Computed values

We ran DFT-PBEsol on V solute substituting for W at the edge dislocation with Burgers vector 1/2⟨111⟩ in W (wolfram) (Im-3m) (b = 1/2⟨111⟩, ξ ∥ ⟨112⟩, (110) glide plane, defect repeated periodically every 7.7 Å along the line) and found that its distance from V to its nearest atom (in the bulk) is 2.71 Å and its Löwdin charge of V (in the bulk) is 0.33 e.

When V solute substituting for Ta at the edge dislocation with Burgers vector 1/2⟨111⟩ in Ta (tantalum metal) (Im-3m) (b = 1/2⟨111⟩, ξ ∥ ⟨112⟩, (110) glide plane, defect repeated periodically every 8.0 Å along the line) is calculated with DFT-PBEsol, the distance from V to its nearest atom (in the bulk) is 2.79 Å and the Löwdin charge of V (in the bulk) is 0.36 e.